Crystal & Functional & Shortest interfacial B–Rh bond, adsorbate B to surface Rh [angstrom] & Internal B-Cl bond length of the adsorbate [angstrom] \\
\hline
BCl on the (100) surface of rhodium & rev-vdW-DF2 & 2.18 & 1.78 \\